crystal  symmetry  case  theory  remark  principal ⁶⁷Zn hyperfine value (smallest in size) [MHz]  principal ⁶⁷Zn hyperfine value (middle in size) [MHz]  principal ⁶⁷Zn hyperfine value (largest in size) [MHz]
beta-Ga2O3  C2/m  Zn on Ga's site next to interstitial H, charge +1, spin 1/2, on the Ga site with 4 O at a mean 1.84 Å, about C1 symmetry, nucleus: Zn with 4 O at 1.84 to 2.04 Å, part of the defect, 2.01 Å from the atom with the most spin  HSE06  the isotropic part lacks core polarization  -11.1  -11.8  -15.4
wurtzite ZnO  P63mc  Pd on Zn's site, charge -1, spin 1/2, about Cs symmetry, nucleus: Zn with 4 O at 1.97 to 1.98 Å, 5.05 Å from the atom with the most spin  HSE06  the isotropic part lacks core polarization  2.74  2.79  3.57
AlN  -  titanium–zinc defect pair (Ti<sub>Al</sub>–Zn<sub>Al</sub>), charge -1, spin 1/2, about Cs symmetry, nucleus: Zn with 4 N at 2.00 to 2.05 Å, part of the defect, 2.95 Å from the atom with the most spin  HSE06  the isotropic part lacks core polarization  -0.05  -0.52  -1.14